crystal & system & method & remark & result \\
\hline
Ru(0001), with a quarter layer of O in hcp hollows (2×2) & reaction HfCl4 → HfCl3* + Cl* at a full inhibitor layer of butanethiol (bound by BuSH → C4H9S* + ½ H2; 5.7 per nm²), less one molecule per cell,, 1.76 nm² cell & r2SCAN+rVV10 & not checked against measurements; from a constrained structure, not a true saddle; the inhibitors move aside, over an unknown barrier; the reference layer relaxed to a lower form; the top may be a constrained point on the way into the layer & TS energy relative to separated reactants 0.28 eV; increase in TS energy caused by the inhibitor, relative to the uninhibited surface, each at its best site 2.59 eV \\
amorphous HfO2 surface with 6.7 F atoms per nm² & reaction [C2H6N]* + MoO2Cl2 → Cl* + [C2H6N]MoO2Cl at a full inhibitor layer of (dimethylamino)trimethylsilane (bound by SiMe3(NMe2) + F* → C2H6N* + SiC3H9F; 2.5 per nm²), A = 1.19 nm² per cell & HSE06-D3(BJ)//r2SCAN+rVV10 & not checked against measurements; from a constrained structure, not a true saddle; one patch of a glass that a learned potential made; the slab has a lower form & TS energy relative to separated reactants -0.16 eV; surface reaction barrier starting from the adsorbed state 1.22 eV \\
bare tungsten(110) & reaction [C2H5O]* + Mo(cht)(CO)3 → [C2H5O]Mo(cht)(CO)2* + CO (Mo(cht)(CO)3 = tricarbonyl(cycloheptatriene)molybdenum) at a full inhibitor layer of ethanol (bound by EtOH → C2H5O* + ½ H2; 6.7 per nm²), less one molecule per cell,, A = 1.48 nm² per cell & optB88-vdW//r2SCAN+rVV10 & not checked against measurements; from a constrained structure, not a true saddle; other bonds change too; the reference layer relaxed to a lower form; the top is only an upper limit; the top may be a constrained point on the way into the layer & TS energy relative to separated reactants 1.31 eV \\
bare copper(111) & reaction [C4H7O2]* + Ru(EtCp)2 → EtCp* + [C4H7O2]Ru(EtCp)* (Ru(EtCp)2 = bis(ethylcyclopentadienyl)ruthenium) at a full inhibitor layer of butanoic acid (bound by nPrCOOH → C4H7O2* + ½ H2; 6.1 per nm²), A = 1.48 nm² per cell & optB88-vdW//r2SCAN+rVV10 & not checked against measurements; a surface atom is drawn up, over an unknown barrier; from a constrained structure, not a true saddle & TS energy relative to separated reactants 6.47 eV; surface reaction barrier starting from the adsorbed state 7.14 eV \\
amorphous SiO2 with 4.1 OH per nm² & reaction O-H* + TiI4 → O-TiI3* + HI at a full inhibitor layer of (dimethylamino)trimethylsilane (bound by SiMe3(NMe2) + H* → SiC3H9* + C2H7N; 2.8 per nm²), less one molecule per cell,, 1.45 nm² cell & ωB97M-V//r2SCAN+rVV10 & not checked against measurements; one patch of a glass that a learned potential made; the slab has a lower form & TS energy relative to separated reactants 0.21 eV; surface reaction barrier starting from the adsorbed state 0.88 eV; increase in TS energy caused by the inhibitor, relative to the uninhibited surface, each at its best site 0.51 eV; energy change of reaction from isolated reactants to adsorbed products -0.32 eV; ΔE, separated reactants → separated products -0.09 eV \\
clean TiN (100) facet & reaction MoCl5 → MoCl4* + Cl* at a full inhibitor layer of p-toluidine (bound by toluidine → C7H8N* + ½ H2; 5.6 per nm²), less one molecule per cell,, A = 1.78 nm² per cell & rev-vdW-DF2//r2SCAN+rVV10 & not checked against measurements; from a constrained structure, not a true saddle; the top may be a constrained point on the way into the layer & TS energy relative to separated reactants 1.35 eV; increase in TS energy caused by the inhibitor, relative to the uninhibited surface, each at its best site 6.18 eV \\